Calculations on rutile-structured TiO2 with Ti-site co-substitution of 1 La and 1 Ta per 8-f.u. supercell (lowest-energy configuration found, relaxed to zero stress, space group P1, parent rutile axes with a ≤ b) with r²SCAN+rVV10 (remark: this method missed its lab check; the rutile cell is partly reconstructed; the cell is polar, so this may be a frozen ferroelectric's response; undoped rutile TiO2 comes out much too soft) yield a soft-mode share of the ionic permittivity along b of 0.15.